First-principles data

With r2SCAN, we obtain for (Li, Ti)-codoped w-GaN with Li on 2.08% and Ti on 4.17% of cation sites (stress-free, one quasi-random Ga45Ti2LiN48 cell, uniform polarization reversal through the layered hexagonal structure) (remark: not checked against measurements) an activation barrier for ferroelectric switching of 425.2 meV per formula unit, an energy difference between the reversed and initial states at fixed dopant positions of -0.7 meV per formula unit and a half of the polarisation reversal 2P_s along the c-axis of 132.5 μC cm⁻².

With PBEsol, we obtain for polar orthorhombic Hf0.5Zr0.5O2 with Ti substituting for 12.5% of the cations ((111) film at -2% biaxial strain, one quasi-random Hf14Zr14Ti4O64 cell, uniform polarization reversal with the polar and spacer layers swapping roles) (remark: not checked against measurements) an activation barrier for ferroelectric switching of 43.2 meV per formula unit, an energy difference between the reversed and initial states at fixed dopant positions of -0.7 meV per formula unit and a half of the polarisation reversal 2P_s along the c-axis of 60.2 μC cm⁻².

With HSE06 on r2SCAN+rVV10 geometries, we obtain for polar o-HfO2 co-doped with cation-site Al (6.25%) and anion-site H (3.12%) (stress-free, one quasi-random Hf30Al2O62H2 cell, lowest unconstrained path found for polarization reversal in 32 formula units) (remark: not checked against measurements) an activation barrier for ferroelectric switching of 54.6 meV per formula unit.

Calculations on (Mg, Hf)-codoped w-AlN with Mg on 8.33% and Hf on 8.33% of cation sites ((0001) film at -3% biaxial strain, one quasi-random Al40Mg4Hf4N48 cell, uniform polarization reversal through the layered hexagonal structure) with LDA (remark: not checked against measurements) yield an activation barrier for ferroelectric switching of 539.7 meV per formula unit, an energy difference between the reversed and initial states at fixed dopant positions of 6.7 meV per formula unit and a half of the polarisation reversal 2P_s along the c-axis of 142.4 μC cm⁻².

With PBEsol, we obtain for Be-substituted polar orthorhombic ZrO2 with Be on 3.12% of cation sites and 1.56% of the O sites vacant to compensate it ((001) film at -2% biaxial strain, one quasi-random Zr31BeO63 cell, uniform polarization reversal with the polar and spacer layers swapping roles) (remark: not checked against measurements) an activation barrier for ferroelectric switching of 20.9 meV per formula unit, an energy difference between the reversed and initial states at fixed dopant positions of -12.3 meV per formula unit and a half of the polarisation reversal 2P_s along the c-axis of 52.1 μC cm⁻².

Calculations on Sr-substituted polar orthorhombic HfO2 with Sr on 6.25% of cation sites and 3.12% of the O sites vacant to compensate it ((001) film at -2% biaxial strain, one quasi-random Hf30Sr2O62 cell, uniform polarization reversal with the polar and spacer layers swapping roles) with r2SCAN (remark: not checked against measurements) yield an activation barrier for ferroelectric switching of 84.0 meV per formula unit, an energy difference between the reversed and initial states at fixed dopant positions of 67.4 meV per formula unit and a half of the polarisation reversal 2P_s along the c-axis of 50.2 μC cm⁻².

With r2SCAN, we obtain for ZrO2 in the polar orthorhombic phase (space group Pca2_1, No. 29) with uncompensated V_O on 1.56% of O sites ((001) film at -2% biaxial strain, Zr32O63 cell, lowest unconstrained path found for polarization reversal in 32 formula units) (remark: not checked against measurements; the path passes a structure below both polar states; a path that begins at a vacancy wasn't tried) an activation barrier for ferroelectric switching of 28.7 meV per formula unit.

With r2SCAN, we obtain for polar orthorhombic (Pca21) HfO2 with Sc on 6.25% of the cation sites and compensating vacancies on 1.56% of the O sites ((111) film at -3% biaxial strain, one quasi-random Hf30Sc2O63 cell, uniform polarization reversal through the tetragonal structure) (remark: not checked against measurements) an activation barrier for ferroelectric switching of 35.0 meV per formula unit, an energy difference between the reversed and initial states at fixed dopant positions of 0.6 meV per formula unit and a half of the polarisation reversal 2P_s along the c-axis of 52.9 μC cm⁻².

Calculations on wurtzite BeO with 16.7% Mg on the cation sublattice (stress-free, one quasi-random Be40Mg8O48 cell, uniform polarization reversal through the layered hexagonal structure) with HSE06 on r2SCAN+rVV10 geometries (remark: not checked against measurements) yield an activation barrier for ferroelectric switching of 236.8 meV per formula unit.

Calculations on cation-deficient wurtzite Zn0.67Mg0.33O with 4.17% of cation sites vacant to compensate Ge on 4.17% of cation sites (stress-free, one quasi-random Zn28Mg16Ge2O48 cell, uniform polarization reversal through the layered hexagonal structure) with PBEsol (remark: not checked against measurements) yield an activation barrier for ferroelectric switching of 30.6 meV per formula unit, an energy difference between the reversed and initial states at fixed dopant positions of -2.9 meV per formula unit and a half of the polarisation reversal 2P_s along the c-axis of 79.3 μC cm⁻².

Calculations on (Zn, Zr)-codoped w-AlN with Zn on 16.7% and Zr on 16.7% of cation sites ((0001) film at -1% biaxial strain, one quasi-random Al32Zn8Zr8N48 cell, uniform polarization reversal through the layered hexagonal structure) with HSE06 on r2SCAN+rVV10 geometries (remark: not checked against measurements) yield an activation barrier for ferroelectric switching of 374.0 meV per formula unit.

With PBEsol, we obtain for polar orthorhombic HfO2 (No. 29) with La on 6.25% of cation sites, filling adjacent cation planes perpendicular to the b axis one after another, and compensating vacancies on 1.56% of O sites (stress-free, Hf30La2O63 cell, uniform polarization reversal with the polar and spacer layers swapping roles) (remark: not checked against measurements; another path to the same state is lower) an activation barrier for ferroelectric switching of 91.5 meV per formula unit.